First-principles data

| crystal | system | method | remark | result |
|---|---|---|---|---|
| amorphous In-Ga oxide (In:Ga = 1:5) | O atom (bonded to 4 Ga; to 3 Ga without the defect; 3.79 Å from the defect) at interstitial H (charge -1; as a hydroxyl; nearest metals Ga at 2.5 Å, In at 2.7 Å, Ga at 2.7 Å, Ga at 2.9 Å and Ga at 2.9 Å) | LAK on r²SCAN geometries | such values missed their lab check; a learned potential made the glass; metals trap two of the electrons, and in HSE06 such forms are almost never as stable as charge +1 | quadrupole coupling C_Q of ¹⁷O 3.68 MHz |
| fluorinated (-111)-oriented slab of monoclinic ZrO<sub>2</sub> with 18.0 × 10¹⁴ fluorine atoms per cm² | reaction Zr* + CO(g) → Zr(CO)* at a top Zr atom (originally bonded to 6 F; already out on the surface, 6.4 Å from its lattice site), reconstructed surface, 1.33 nm² cell | rev-vdW-DF2//r²SCAN+rVV10 | not checked against measurements; a state may be metastable; the surface has many rebuilt forms, and lower ones may exist; the surface is metastable, as it has a lower form | reaction energy of the ligand's uptake -0.42 eV |